DFT results

compound & symmetry & case & functional & result \\
\hline
B2 PdBe & Pm-3m & - & r2SCAN & electrical resistivity of a square nanowire 8 nm wide at 300 K (r2SCAN, with any SOC correction) 24.2 micro-ohm cm; electron Drude lifetime τD at T = 300 K from r2SCAN, with spin–orbit correction if any 9.1 fs; phonon contribution to the resistivity at 77 K from Ziman's formula with the r2SCAN functional and any spin-orbit coupling (SOC) correction 1.27 micro-ohm cm; unscreened free-carrier plasma energy (r2SCAN meta-GGA, any SOC correction included) 7.29 eV; temperature coefficient of the phonon-limited resistivity at 300 K (r2SCAN, with any spin-orbit correction) 0.405 % per K; resistivity along the most resistive direction divided by that along the least resistive (r²SCAN, any spin-orbit correction included) 1.00 \\
Hf2IrMn (211) surface & Fm-3m & no spin & r2SCAN & WF 3.61 eV \\